1. an extra Co atom in amorphous Y2Si2O7, charge +2, Fermi level at mid-gap, mean over cells' lowest sites: HSE06 on r2SCAN geometries (remark: not checked against measurements; a learned potential made the glass) solution energy relative to a free Co atom -3.36 eV